With r²SCAN+rVV10, we obtain for CuTi$_{2}$SbO$_{6}$ (P2$_{1}$/c) (remark: the magnetic order is undecided) a total magnetic moment per atom of 0.02 μB/atom. Calculations on Sr$_{2}$IrSiSe$_{6}$ (Cmmm) with DFT-r2SCAN yield a total magnetic moment per atom of 0.00 μB/atom. With r²SCAN+rVV10, we obtain for Hf$_{2}$O$_{3}$(CO$_{2}$)$_{3}$(CO$_{3}$) (P2$_{1}$/c) a total magnetic moment per atom of 0.00 μB/atom. Calculations on tungsten oxide (WO) (P-3m1) with DFT-r2SCAN yield a total magnetic moment per atom of 0.00 μB/atom. With DFT-r2SCAN, we obtain for yttrium copper oxide (YCu$_{3}$O$_{6}$) (P2$_{1}$/c) a total magnetic moment per atom of 0.00 μB/atom. Calculations on lanthanum copper manganese oxide (La$_{8}$Cu$_{8}$MnO$_{17}$) (P3m1) with r²SCAN+U yield a total magnetic moment per atom of 0.00 μB/atom. Calculations on Na$_{2}$GaBO$_{4}$ (P2$_{1}$/c) with DFT-r2SCAN yield a total magnetic moment per atom of 0.00 μB/atom. Calculations on CrMo2O6 (P21/c) with r²SCAN+U yield a total magnetic moment per atom of 0.67 μB/atom. Calculations on lanthanum cobalt titanium sulfide (La$_{2}$CoTiS$_{5}$) (Pnma) with r²SCAN+rVV10 yield a total magnetic moment per atom of 0.00 μB/atom. With DFT-r2SCAN, we obtain for zinc nitride (Zn$_{5}$N$_{3}$) (R-3m) a total magnetic moment per atom of 0.00 μB/atom. With DFT-r2SCAN, we obtain for MnHfTi3N4 (P4/nmm) a total magnetic moment per atom of 0.00 μB/atom. With HSE06+D3, we obtain for ErH2(BH4) (Pban) (remark: 4f moments left out) a total magnetic moment per atom of 0.00 μB/atom.